Computed values

crystal; system; theory; result
β-Si₃N₄(0001) slab with 6.0 F atoms and 6.0 NH groups per nm²; recoil ejection of NH from the surface, kick 25° from the outward normal at a random open azimuth to the group NH as a whole, which has 2 N-Si bonds to the surface and whose N lies 1.32 Å below the highest atom, 1.50 nm² cell at 0 K, one trajectory after a recoil of 11.47 eV; r²SCAN molecular dynamics; "gain in potential energy (at 5.43 fs) 3.23 eV; gain in potential energy (at 11.43 fs) 7.04 eV; gain in potential energy (at 20.79 fs) 8.25 eV; gain in potential energy (at 32.24 fs) 8.67 eV; gain in potential energy (at 42.5 fs) 8.37 eV; gain in potential energy (at 53.44 fs) 8.17 eV"
EtCp adsorbed on Al-terminated NiAl(100); -; rev-vdW-DF2; "net Bader charge on the adsorbate -2.08 e; work function change on adsorption (one adsorbate per 1.0 nm²) -0.53 eV; highest harmonic wavenumber of the adsorbate 3060 cm-1"